Simulation summary

| Compound | Space group | Case | Functional | Remark | Formation enthalpy [eV/atom] |
|---|---|---|---|---|---|
| At2CLu2 | P-3m1 | ultrathin sheet, 1 layer | r2SCAN+SOC | doubtful: it includes the strain energy of another functional's geometry | -0.9 |
| CNTa2 | P-6m2 | - | PBEsol | - | -0.8 |
| Bi4Li4S3Se | Cm | - | SOGGA | - | -0.7 |
| Ba2O15Sr3Ta4 | P3m1 | - | HSE06 | - | -3.2 |
| Cd5S4Se | I-4 | - | WC | doubtful: it includes the strain energy of another functional's geometry | -0.6 |
| Sc2Si3 | Fdd2 | - | r2SCAN | - | -0.6 |
| Co5RuTa2 | Cmmm | - | rev-vdW-DF2 | doubtful: it includes the strain energy of another functional's geometry | -0.2 |
| MgZnGa2Al2O8 | Imm2 | - | LDA | - | -2.7 |
| As2IrLaRh | P4/nmm | - | OFR2 | doubtful: it includes the strain energy of another functional's geometry | -1.0 |
| Sn5Se4 | P21/c | - | TM | doubtful: it includes the strain energy of another functional's geometry | -0.3 |
| Cl2F4Rb3Rh | C2/m | - | LDA | doubtful: it includes the strain energy of another functional's geometry | -2.2 |
| CdHg2PbSe4 | I-42m | - | HSE06 | - | -0.4 |